First-principles data

We ran PBEsol on Si: silicon with 2 Al and 1 As added, and 1 Si removed, in charge state +2, structure 4e5c76 and found that its energy from the start is -1.07 eV.